Simulation summary

Compound	Symmetry	Case	Method	Remark	Frequency of the lowest Γ-point optical mode (negative values denote imaginary frequencies) [cm⁻¹]
Hf2RhAu	P4/mmm	-	PET-OMAD-S (machine-learned potential)	doubtful: it relaxed to a cell whose proportions differ from the given one's by over 8%	72.90
TaSe2	R-3m	-2.25% uniaxial strain along [11-20]	r2SCAN+D3(BJ)	-	152.7
Na$_2$ZnO$_2$	R$\bar{3}$m	-	DFT (PBEsol)	-	97.90
Zn4SnSe5	I4/mmm	-	DFT (PBEsol)	-	-32.12
Rb$_2$AuBr	R$\bar{3}$m	-	SevenNet-0+D3(BJ) (machine-learned potential)	doubtful: it relaxed to a cell whose proportions differ from the given one's by over 8%	48.02
LaGaF$_6$	Fm$\bar{3}$m	-	SevenNet-l3i5 (machine-learned potential)	-	21.23
V$_4$Ni	C2/m	-	DFT (PBEsol)	-	130.6
quaternary Heusler MnCoNiSn	F-43m	+0.5% biaxial strain in the (001) plane	DFT (PBEsol)	-	178.9
germanium disulphide	I$\bar{4}$2d	+2.4% biaxial strain in the (110) plane, other dimensions held	rev-vdW-DF2	doubtful: it relaxed to a cell whose proportions differ from the given one's by over 8%	88.63
HgCd$_4$SSe$_4$	R3m	-	Stillinger-Weber (force field)	-	36.13
Sc$_2$PtPd	Fm$\bar{3}$m	-	HSE06 hybrid DFT	-	66.89
Sn3Ge4C	P3m1	at 3 GPa	DFT (PBEsol)	-	23.19